* ordered Cd₀.₂₅Zn₀.₇₅S₀.₇₅Se₀.₂₅ (R3m): SOGGA harmonic mean of the directional hole effective masses 0.341 m_e